crystal & case & functional & remark & result \\
\hline
pristine am-Al2O3 surface & Zn atom (in C2H5Zn; bonded to C, and to 2 O of the surface) of reacted ZnEt2 (split into C2H5Zn (on O) and C2H5 (on Al)), surface coverage 0.90 nm⁻² & r2SCAN ΔSCF on r2SCAN+rVV10 geometries & not checked against measurements; one small patch, and a learned potential made the glass; other products may be lower & Zn 2p3/2 core-level shift vs. Zn bonded to 2 C in gas-phase diethylzinc -0.60 eV; initial-state part of the Zn 2p3/2 shift (relative to Zn bonded to 2 C in gaseous ZnEt2) 0.05 eV; final-state (screening) part of the Zn 2p3/2 shift (relative to Zn bonded to 2 C in gaseous ZnEt2) -0.65 eV \\
hydroxylated (0001) slab of wurtzite ZnO (bridging OH: 5.6 nm⁻²) & surface Zn atom (bonded to 4 O, and to Cl of the adsorbate; 1.2 Å below the adsorbate-free surface's top heavy atom; one of 2 alike) beside reacted Cl2 (split into Cl (on Zn) and Cl (on O and Zn)), surface coverage 0.92 nm⁻² & HSE06 ΔSCF on r2SCAN+rVV10 geometries & its lab check passed, but had no case like this; the slab has an unscreened polarization field; the slab's own field lowers the top's lines by roughly 0.2 eV against the substrate's; other products may be lower & E_B(Zn 2p3/2) − E_B(substrate Zn 2p3/2) 0.23 eV \\
a-InGaZnO4 with OH coverage of 6.9 nm⁻² & surface Zn atom (bonded to 4 O; 2.5 Å below the adsorbate-free surface's top heavy atom) beside the adsorbed product of the step O-AlEt2* + H2O → O-AlEt(OH)* + C2H6 (earlier: AlEt3 monomer binds at O-H and loses Et as C2H6), surface coverage 0.86 nm⁻² & PBEsol ΔSCF on r2SCAN+rVV10 geometries & its lab check passed, but had no case like this; one small patch, and a learned potential made the glass; the surface is metastable, as it has a lower form; the product may have lower forms & E_B(Zn 2p3/2) − E_B(substrate Zn 2p3/2) 0.16 eV \\